First-principles data

## ScIrRh2 in P4/mmm
HSEsol results
calculated band gap: 0.00 eV

## cubic F6KSb in Fm-3m
DFT-LDA results
ΔEf: -2.51 eV atom⁻¹

## tetragonal Ge4Nb4TaTi in P4/m, (110) biaxial strain, ε = +1.5%
PET-MAD-S 1.6 (machine-learned potential) results
strain energy: 6.641 meV atom⁻¹
mean in-plane stress (negative in compression): 4.205 GPa

## Na2InBiI6 in R3
r2SCAN meta-GGA results
remark: doubtful
electron effective mass m*: 0.64 mₑ

## hexagonal AlAu2 in P63/mmc
RPA@PBEsol results
remark: doubtful: it includes the strain energy of another functional's geometry
ΔEf: -0.28 eV atom⁻¹
experimental value: AlAu2 (γ): formation enthalpy = -104.7 kJ/mol

## orthorhombic PbS in Cmcm, pressurized to 6 GPa
rev-vdW-DF2 results
lowest photon energy hν with α ≥ 10 μm⁻¹: 1.582 eV
R(589 nm): 49.79 %
index of refraction at 589 nm: 5.261
index of refraction at 193 nm: 1.031
extinction coefficient k at 193 nm: 2.139
experimental value: PbS (galena, Fm-3m) at ambient pressure: refractive index = 4.3 (at 589 nm)

## cubic CuTi3 in Pm-3m, (110) biaxial strain, ε = +0.5%
SevenNet-0 (machine-learned potential) results
strain energy: 0.303 meV atom⁻¹
mean in-plane stress (negative in compression): 0.621 GPa

## rhombohedral Al3Ga2In2Sb7 in R3m
r2SCAN meta-GGA results
electron effective mass m*: 0.04 mₑ

## tetragonal AlCo4Ti5 in P4/mmm, (110) biaxial strain, ε = -1%
r2SCAN meta-GGA results
largest atomic spin magnetic moment: 1.251 μ_B

## tetragonal Ag3CdTi4Zr4 in I4mm
SOGGA results
ΔEf: -0.07 eV atom⁻¹

## monoclinic CoHf4Ni3Si4 in Pm
r2SCAN meta-GGA results
ΔEf: -0.89 eV atom⁻¹

## Hf6Bi2P in P-62m
DFT (PBEsol) results
remark: doubtful: two programs disagree under PBEsol
index of refraction at 589 nm: 3.630

## orthorhombic GeHgLi2S2Se2 in Fmm2
GW (G₀W₀@HSE06) results
calculated direct band gap: 2.807 eV

## tetragonal SiU3 in I4/mmm, starting from orthorhombic Fmmm
DFT (PBEsol) results
calculated band gap: 0.00 eV
experimental value: SiU3 (I4/mcm): band gap = 0 eV (metallic, no gap)

## Ir3Ni3Ge2Si2 in Cm
PET-OMat-S (machine-learned potential) results
B0: 188 GPa

## trigonal AlCoCuIr in P3m1
SevenNet-l3i5 (machine-learned potential) results
ΔEf: -0.08 eV atom⁻¹